Calculations on LaLuAl2O6 (space group R3, rhombohedral) (-0.5% (0001) biaxial strain) with GGA-PBE yield a strain along the (0001) plane normal of 0.265 %.

Calculations on an isolated sheet of ZrS2 with DFT-LDA yield an average nearest-neighbor distance of 2.535 Å, a separation of the outermost nuclei along the surface normal of 2.888 Å, an a-axis length of 3.609 Å and a mean distance between the sulfur site and the 3 closest atoms of 2.535 Å.

Calculations on InGaZnO4 (space group R3m, rhombohedral) (+2% (0001) biaxial strain) with mBJ yield a calculated Eg (direct) of 2.872 eV. Experiment gives unstrained InGaZnO4 (R-3m) a band gap of 3.5 eV (single crystal).

Calculations on BeCu3O4 (space group P3m1, trigonal) with DFT-LDA (remark: doubtful: it includes the strain energy of another functional's geometry) yield an E_f of -1.27 eV atom⁻¹.

With MACE-MPA-0 (machine-learned potential), we obtain for YSc6InN8 (space group Pmm2) (-0.75% biaxial strain in the (001) plane) a strain energy per atom of 1.831 meV/atom and an average in-plane stress (tensile positive) of -3.263 GPa.

Calculations on Li2VMo2O8 (space group P1, triclinic) with PBE+U yield a net magnetization of 0.23 Bohr magnetons per atom.

With PET-MAD-S 1.6 (machine-learned potential), we obtain for W2MoO9 (space group P-3m1, trigonal) ((0001) plane strained biaxially by +1.5%, remaining dimensions unchanged) a strain energy per atom of 8.613 meV/atom and an average in-plane stress (tensile positive) of 6.624 GPa.

With r2SCAN meta-GGA, we obtain for ordered Si0.75Ge0.25O2 (space group R-3, rhombohedral) a calculated Eg (direct) of 3.563 eV.

With GGA-PBEsol, we obtain for InAl3B2N6 (space group P3m1, trigonal) an effective mass of electrons of 0.49 m₀.

Calculations on CsSc2CrF10 (space group Pmma, orthorhombic) with r2SCAN meta-GGA yield a largest single-site spin moment (m_max) of 2.870 μB.

Calculations on R-Nb2O5 (+2% (001) biaxial strain) with GGA-PBE yield an average in-plane stress (tensile positive) of 7.342 GPa.

With GGA-PBEsol, we obtain for Fe3PtNi4 (space group P4/mmm, tetragonal) a density of states within about 0.2 eV of the Fermi energy of 0.761 states/eV per atom, a spin polarization around the Fermi energy of -55.14 % and a largest single-site spin moment (m_max) of 2.795 μB.

Calculations on lonsdaleite (C) (space group P6_3/mmc, hexagonal) with HSE06 hybrid DFT yield a calculated band gap Eg of 4.38 eV. In experiments on C (phase not stated), the band gap is 5.48 eV (0 K, indirect).

Calculations on HfSiTe (space group P4/nmm, tetragonal) (uniaxially strained by +3% along [110]) with LDA+SOC (remark: doubtful) yield a density of states within about 0.2 eV of the Fermi energy of 0.124 states/eV per atom.

Calculations on LaB3O6 (space group C2/c) (-1.2% biaxial strain in the (001) plane) with GGA-PBEsol yield a longest center-to-vertex distance in the O coordination polyhedron of 1.488 Å and a strain along the (001) plane normal of 1.207 %.

Calculations on ordered SnS1.75Se0.25 (space group Cm, monoclinic) (-3% (100) biaxial strain) with PBE+D3(BJ) yield an a-axis length of 13.48 Å, a b of 3.580 Å, a c-axis lattice parameter of 12.39 Å, a calculated density of 4.869 g/cm^3, an average nearest-neighbor distance of 2.561 Å and a minimum distance from Se to its nearest neighbors of 2.666 Å.

With DFT-LDA, we obtain for Zn2N (space group R-3m, rhombohedral) a density of states within about 0.2 eV of the Fermi energy of 0.249 states/eV per atom, an average Fermi velocity of 7.432 10⁵ m/s, an elastic modulus C11 of 218.2 GPa, an elastic modulus C12 of 88.09 GPa, an elastic modulus C13 of 112.6 GPa and an elastic modulus C33 of 202.8 GPa.

With EAM (force field), we obtain for ordered W0.5Mo0.5Al5 (space group P312, trigonal) an elastic modulus C44 of 14.48 GPa.

With rev-vdW-DF2, we obtain for Sn2AsBr (space group Amm2) (-3% uniaxial strain along [100]) an average volume per atom of 27.4 A^3/atom.

With GGA-PBE, we obtain for wurtzite InP (space group P63mc) an elastic modulus C33 of 121.1 GPa, an elastic modulus C44 of 26.19 GPa, a polycrystalline Poisson's ratio ν (Hill average) of 0.278, an empirically estimated Vickers hardness of 4.734 GPa, a polycrystalline longitudinal elastic wave velocity vl of 4.711 km/s and a polycrystalline shear wave velocity of 2.612 km/s. When InP (F-43m) is measured, the Poisson's ratio is 0.36, the microindentation hardness is 4.1 GPa, the longitudinal speed of sound is 5.16 km/s and the transverse speed of sound is 3.1 km/s.

With r2SCAN meta-GGA, we obtain for B20 PtAl (space group P213) (at 12 GPa) (remark: doubtful) a density of states within about 0.2 eV of the Fermi energy of 0.137 states/eV per atom.

With GGA-PBE, we obtain for ScAlO3 (space group Cc) a mean distance between the scandium site and the 5 closest atoms of 2.070 Å.

Calculations on CsCl-type LaHg (space group Pm-3m, cubic) with WC yield a density of states within about 0.2 eV of the Fermi energy of 1.379 states/eV per atom, an average Fermi velocity of 3.532 10⁵ m/s, an unscreened plasma energy averaged over polarisation directions of 4.878 eV and a bulk resistivity × MFP, directional mean of 9.986 10⁻¹⁶ Ω m².

With r2SCAN meta-GGA, we obtain for Re3MoO12 (space group P4/mmm, tetragonal) an average volume per atom of 13.4 A^3/atom.